DFT results

| formula | symmetry | system | theory | remark | result |
|---|---|---|---|---|---|
| Al3Ni2 | No. 164 | vacancy-mediated Cu diffusion, Al-site substitutional–vacancy pair, vacancy also on the Al site | optB86b-vdW on r²SCAN geometries | not checked against measurements; the host rearranges differently round the pair and the lone vacancy; in the lowest pair an atom of Ni has filled the Al vacancy and left its own site empty | impurity–vacancy binding energy (positive if attractive) 0.23 eV |
| zinc-blende ZnSe | - | complex of an Al atom occupying a Zn lattice site and an In atom occupying a Zn lattice site, charge 0, atom: In with 4 Se at 2.67 to 3.35 Å, 1 Al at 2.76 Å and 2 Zn at 3.23 Å, part of the defect | r²SCAN | - | net Bader charge on In in the ground state 0.47 e |
| β-Si3N4(0001) with 6.0 NH2 and 6.0 NH per nm² | - | reaction N-H* + Ti(OMe)4 → N-Ti(OMe)3* + MeOH (first ligand exchange), 1.50 nm² cell | r²SCAN+rVV10 | - | zero-point correction to the barrier height measured from the adsorbed reactants -0.14 eV; zero-point correction to E_TS − E(separated reactants) -0.09 eV; zero-point energy correction to the adsorption energy before reaction 0.05 eV; zero-point vibrational energy (ZPVE) correction to the energy of reaction, from separated reactants to separated products -0.03 eV |
| ordered Mg0.75Cd0.25Te | No. 215 | Ga atom occupying a Cd lattice site, atomically ordered alloy | HSE | spin-orbit coupling matters here, and is left out; a charge may not be stable; the host's gap may be too narrow; this method missed its lab check | transition level ε(0/+) measured from the VBM 2.08 eV; transition level ε(0/+) measured down from the CBM 0.67 eV; transition level ε(-/0) measured from the VBM 2.14 eV; transition level ε(-/0) measured down from the CBM 0.62 eV |
| the reaction Ta((CH3)3CN)(N(CH3)2)3* → Ta(CH3C(CH2)(CH3)N)(N(CH3)2)3* + H* on N-terminated ε-TaN(10-11) | - | - | rev-vdW-DF2 | this method puts whole depositions too far uphill | surface reaction energy ΔE, each adsorbate in its own cell -0.73 eV |
| Al2Pt | No. 225 | vacancy-mediated Ni diffusion, Al-site substitutional–vacancy pair, vacancy also on the Al site | optB86b-vdW on r²SCAN geometries | not checked against measurements; activation energies built on it missed their lab check | migration energy along [110] 1.11 eV; upper-bound activation energy for migration in three dimensions 1.12 eV; highest transition-state energy among the impurity hops, referenced to the ground-state impurity–vacancy complex 1.11 eV |
| a free-standing (111) film of 6 cation layers cut from polar orthorhombic (Pca21) ZrO2 | - | polar axis c, with 1 × (OH⁻ added on the positive face and H⁺ added on the negative face), doped with 2 N for O and 1 O vacancy per 46 Å² cell, dopants in the outermost cation layer at the polarization's negative face | r²SCAN+rVV10 | not checked against measurements; includes a lasting rearrangement of the host | dopant-induced mean bond-vector change of cation layer 1 (layers counted from the polarization's positive face) 0.01 Å; dopant-induced mean bond-vector change of cation layer 2 (layers counted from the polarization's positive face) 0.01 Å; dopant-induced mean bond-vector change of cation layer 3 (layers counted from the polarization's positive face) 0.01 Å; dopant-induced mean bond-vector change of cation layer 4 (layers counted from the polarization's positive face) 0.02 Å; dopant-induced mean bond-vector change of cation layer 5 (layers counted from the polarization's positive face) 0.10 Å; dopant-induced mean bond-vector change of cation layer 6 (layers counted from the polarization's positive face) 0.55 Å |
| c-BAs | - | complex of antisite As on the B sublattice and antisite As on the B sublattice, lowest-energy configuration for each charge state | HSE | the spin is unsure; the pair may not be bound; not checked against measurements | trace of the relaxation volume tensor for q = +2, E_F at the VBM 34.8 Å^3; V_rel (q = +2, E_F = CBM) 32.7 Å^3; minimum dE_f/dε over defect orientations for biaxial tensile strain in the (001) plane, q = +2, E_F at the VBM -515 meV/%; maximum dE_f/dε over defect orientations for biaxial tensile strain in the (001) plane, q = +2, E_F at the VBM -417 meV/%; dE_f/dε for uniaxial stress ∥ [110] (ε > 0 in tension, q = +2, E_F = E_VBM, min. over orientations) -273 meV/%; max ∂E_form/∂ε for [110] uniaxial stress, tension positive, maximum taken over orientations, charge state q = +2, ε_F = VBM -195 meV/% |